First-principles data

Formula, Symmetry, Theory, Result
ZnSbF7, Imma, r2SCAN, "effective hole mass parallel to a 1.0 m₀; b-axis hole mass mh,b 3.3 m₀; c-axis hole effective mass 6.7 m₀"
magnesium phosphide (Mg3P2), P-3m1, r2SCAN, hole eff. mass (ab plane) 1.6 m₀; c-axis hole effective mass 0.17 m₀
ZnAgCsSe2, Cmme, r²SCAN+rVV10, "b-axis hole mass mh,b 0.64 m₀; effective hole mass parallel to a 0.84 m₀; c-axis hole effective mass 5.3 m₀"
SrHf7O15, P1, r2SCAN, hole mass along an axis tilted 6° from [111] 4.7 m₀; hole mass along an axis tilted 9° from [11−1] 6.0 m₀; hole mass along an axis tilted 8° from [1−10] 14 m₀
C2H8AuBrN4S2, C2/c, r²SCAN+rVV10, "c-axis hole effective mass 0.28 m₀; b-axis hole mass mh,b 14 m₀; hole effective mass along a* 48 m₀"
MnMgCa3O6, R-3c, r²SCAN+U, hole eff. mass (ab plane) 5.0 m₀; c-axis hole effective mass 6.9 m₀
Ag2P2O7, C2/m, r2SCAN, "b-axis hole mass mh,b 0.77 m₀; effective mass of holes at 35° to the ab-plane normal 2.8 m₀; m* of holes at 35° from the a-axis 8.3 m₀"
Li4NI, Pbcm, r2SCAN, "c-axis hole effective mass 2.3 m₀; b-axis hole mass mh,b 3.0 m₀; effective hole mass parallel to a 44 m₀"
ordered RaSe0.5S0.5, R-3m, r²SCAN+rVV10, hole eff. mass (ab plane) 1.1 m₀; c-axis hole effective mass 1.1 m₀
SnSbF5, Pbcm, r²SCAN+rVV10, "c-axis hole effective mass 3.1 m₀; b-axis hole mass mh,b 3.3 m₀; effective hole mass parallel to a 5.7 m₀"
NbAgRb2S4, Fddd, r²SCAN+rVV10, "effective hole mass parallel to a 0.90 m₀; b-axis hole mass mh,b 2.5 m₀; c-axis hole effective mass 6.1 m₀"
Cs6Ag2Br3Cl, C2/m, r²SCAN+rVV10, "b-axis hole mass mh,b 1.5 m₀"
Ta9O25As, I-4, r2SCAN, hole eff. mass (ab plane) 13 m₀; c-axis hole effective mass 9.6 m₀
CuBiO2, Immm, r2SCAN, "b-axis hole mass mh,b 0.61 m₀; effective hole mass parallel to a 3.3 m₀; c-axis hole effective mass 12 m₀"
CsGa3Se2O6F6, P6_3mc, r2SCAN, hole eff. mass (ab plane) 11 m₀
C14H14N4O4Zn, Cc, r²SCAN+rVV10, m* of holes at 11° from the normal to (100) 8.4 m₀; hole eff. mass (11° from c) 48 m₀